Calculated properties

[PBEsol] Sn5Ge7 in C2, neutral germanium-on-tin antisite defect (site 2 of 3), 24-atom cell, Sn-rich (remark: doubtful: the reference from which the result counts may be unsound): formation energy E_f = -0.09 eV
[r²SCAN+D4] GaAl2B3N6 in Cm, neutral boron-site vacancy (site 2 of 3), 36-atom cell, from the pure elements (remark: doubtful: it includes the strain energy of another functional's geometry): formation energy E_f = 6.74 eV
[PBE+D3(BJ)] WMo2TiSe8 in P-6m2, neutral selenium-site vacancy (site 4 of 4), 36-atom cell, from the pure elements: formation energy E_f = 3.34 eV
[LDA] ordered Sn0.125Ge0.625Si0.25 in P3m1, neutral silicon-site vacancy (next to 1 Ge and 3 Sn), 32-atom cell, from the pure elements (remark: doubtful: it includes the strain energy of another functional's geometry): formation energy E_f = 1.56 eV
[r2SCAN] Si5C3 in P-43m, neutral silicon-on-carbon antisite defect, 32-atom cell, Si-rich: formation energy E_f = 1.27 eV
[r²SCAN+rVV10] PbSnSTe in R3m, neutral tin-site vacancy, 28-atom cell, from the pure elements (remark: doubtful: it includes the strain energy of another functional's geometry): formation energy E_f = 1.45 eV
[PBE+D3(BJ)] ZrSnTe4 in P2/m, neutral tellurium-on-tin antisite defect, 24-atom cell, from the pure elements: formation energy E_f = 0.55 eV
[r2SCAN] CaF2 in Pnma, neutral calcium-site vacancy, 24-atom cell, F-rich (remark: doubtful: it includes the strain energy of another functional's geometry): formation energy E_f = 1.70 eV
[PBEsol] Fe2Pt3Ni3 in Pmm2, neutral iron-site vacancy (site 2 of 2), 32-atom cell, from the pure elements: formation energy E_f = 1.49 eV
[SCAN] TiIrO4 in Cmmm, neutral interstitial hydrogen atom, 24-atom cell, from the pure elements (remark: doubtful: it includes the strain energy of another functional's geometry): formation energy E_f = -0.42 eV
[r2SCAN] YHg in Pm-3m, neutral yttrium-site vacancy, 32-atom cell, Y-rich: formation energy E_f = 1.81 eV
[PBE] ordered Sc0.5In0.5N in P4/mmm, neutral nitrogen-site vacancy (next to 2 In and 4 Sc), 32-atom cell, from the pure elements: formation energy E_f = 2.16 eV
[SCC-DFTB (tight binding)] diamond cubic Si, neutral native silicon interstitial, 54-atom cell, from the pure elements: formation energy E_f = 6.71 eV
[BLYP+D3(BJ)] stannite Cu2ZnGeS4 in I-42m, neutral germanium-site vacancy, 32-atom cell, from the pure elements (remark: doubtful: it includes the strain energy of another functional's geometry): formation energy E_f = 3.04 eV
[PBEsol] Sn3PtS7Se in R3m, neutral Pt-on-Sn antisite, 24-atom cell, from the pure elements: formation energy E_f = -0.11 eV
[SevenNet-l3i5+D3(BJ) (machine-learned potential)] Li8TiO6 in P63cm, neutral oxygen-site vacancy (next to 4 Li and 1 Ti), 30-atom cell, from the pure elements: formation energy E_f = 6.98 eV